DFT results

PET-OMat-S (machine-learned potential) predicts that tetragonal ZnSnAs<sub>2</sub> (P-4m2) has a lattice thermal conductivity at 300 K, averaged over x, y and z of 15.86 W m⁻¹ K⁻¹, a 300 K lattice thermal conductivity (LTC) transverse to the c axis of 16.76 W m⁻¹ K⁻¹, a c-axis phonon thermal conductivity κ<sub>ph</sub> at T = 300 K of 14.07 W m⁻¹ K⁻¹ and a Tr(κ<sub>L</sub>)/3 at 300 K with zero isotopic mass variance of 16.31 W m⁻¹ K⁻¹. Experiment gives ZnSnAs2 (chalcopyrite, I-42d) a thermal conductivity of 15 W/(m K) (300 K). hybrid DFT (HSE06) gives V2Pt3Zn (P4/mmm) an average volume per atom of 14.0 Å³ per atom. TM predicts that CaLuS2 (P4/mmm) has an average DOS within approximately ±0.2 eV of the Fermi level of 0.257 states/eV per atom and a mean carrier speed at the Fermi energy of 8.574 10⁵ m/s. mBEEF predicts that trigonal Ga<sub>3</sub>NAs<sub>2</sub> (P3m1) has an average volume per atom of 19.0 Å³ per atom. AK13 predicts that tetragonal Hf<sub>2</sub>ZrPbO<sub>8</sub> (I-4) (remark: doubtful) has a directional harmonic mean hole mass ⟨1/m<sub>h</sub>*⟩⁻¹ of 3.509 m_0. MACE-MPA-0 (machine-learned potential) predicts that triclinic SiGe<sub>3</sub>O<sub>8</sub> (P1) has an enthalpy of mixing ΔH<sub>mix</sub> from the C2 end members GeO<sub>2</sub> and SiO<sub>2</sub> of 5.787 meV per atom. DFT (PBEsol) predicts that Hf3Ti2In (Cmmm) (at 3 GPa) has an average volume per atom of 19.2 Å³ per atom. hybrid DFT (HSE06) gives tetragonal Pt<sub>3</sub>Ni<sub>2</sub>Au (P4/mmm) (under 5 GPa) (remark: doubtful) a lowest optical phonon frequency at Γ (imaginary shown as negative) of -302.0 cm^-1.